DFT results

holmium monosulfide [#225], (110) facet, 3.9 Å thick | revPBE (remark: doubtful: it includes the strain energy of another functional's geometry) | surface energy σ: 0.16 J/m^2
ordered BeCd<sub>0.5</sub>Zn<sub>0.5</sub>Te<sub>1.5</sub>Se<sub>0.5</sub> [#8], (010) facet, 6.2 Å thick | GGA-PBEsol | surface energy σ: 0.40 J/m^2
Pb<sub>6</sub>SeTe<sub>5</sub> [#164], (10-10) facet, 11.7 Å thick | GGA-PBEsol | surface energy σ: 0.43 J/m^2
α-cristobalite silica [#92], (100) facet, 5.1 Å thick | Tersoff (force field) | surface energy σ: 2.39 J/m^2 [expt.: SiO2 (phase not stated): mean surface energy 0.307 J/m² (silica)]
yttrium platinum bismuthide [#216], (110) facet, 11.9 Å thick | GGA-PBE | surface energy σ: 0.99 J/m^2
zinc-blende mercury sulfide, (110) facet, 10.4 Å thick | PET-MAD-S 1.6 (machine-learned potential) | surface energy σ: 0.25 J/m^2
ferroelectric sodium nitrite, (100) facet, 7.1 Å thick | PBE+D2 (remark: doubtful: it includes the strain energy of another functional's geometry) | surface energy σ: 0.31 J/m^2
NbSiC2 [R3m], (11-20) surface, 6.4 Å film | optB88-vdW (remark: doubtful: it includes the strain energy of another functional's geometry) | surface energy σ: 1.90 J/m^2
N<sub>3</sub>NbTiZr [#44], (010) facet, 6.6 Å thick | WC (remark: doubtful: it includes the strain energy of another functional's geometry) | surface energy σ: 1.65 J/m^2
AlB<sub>2</sub>N<sub>3</sub> [#44], (100) facet, 8.2 Å thick | LAK (remark: doubtful: it includes the strain energy of another functional's geometry) | surface energy σ: 1.75 J/m^2
Al6As5P [P31m], (10-10) surface, 18.1 Å film | GGA-PBE | surface energy σ: 0.65 J/m^2
barium zirconate [#140], (100) facet, 11.9 Å thick | GGA-PBEsol (remark: doubtful: it includes the strain energy of another functional's geometry) | surface energy σ: 1.20 J/m^2
Ir<sub>3</sub>Mo [#221], (111) facet, 11.1 Å thick | PET-MAD-S 1.6 (machine-learned potential) | surface energy σ: 2.61 J/m^2
ordered Ge<sub>0.5</sub>Si<sub>0.5</sub>O<sub>2</sub> [#113], (001) facet, 11.2 Å thick | LDA (remark: doubtful: it includes the strain energy of another functional's geometry) | surface energy σ: 2.95 J/m^2
ordered GaP<sub>0.6</sub>As<sub>0.4</sub> [#160], (11-20) facet, 4.0 Å thick | PET-OMAD-S+D3(BJ) (machine-learned potential) | surface energy σ: 0.91 J/m^2
ordered In<sub>0.25</sub>Ga<sub>0.5</sub>Al<sub>0.25</sub>P [#8], (010) facet, 3.9 Å thick | GGA-PBEsol | surface energy σ: 0.63 J/m^2